Simulation summary

| Crystal | Case | Theory | Remark | Initial-state In 1s core-level binding energy shift relative to the In average in the defect-free film [eV] | Initial-state contribution to the In 1s binding energy shift, referenced to the same atom with no defect present [eV] |
|---|---|---|---|---|---|
| non-crystalline InGaZnO<sub>4</sub> formed by cooling at 270 kelvin per picosecond | In atom (with a share of the trapped electrons; neighbours O at 2.16, 2.19 and 2.19 Å; nearest metal In at 2.85 Å; 2.6 Å from the defect) at interstitial H (charge -1; as a hydroxyl; nearest metals Ga at 2.2 Å, In at 2.6 Å, In at 2.6 Å, Zn at 2.9 Å and In at 3.4 Å) | r2SCAN meta-GGA | not checked against measurements; a learned potential made the glass; it may ionize in a larger cell; metals trap two of the electrons, and in HSE06 such forms are almost never as stable as charge +1; without the cell's charged background, about 0.2 eV higher per unit of positive charge; with the core hole its sign may differ | 0.73 | 0.24 |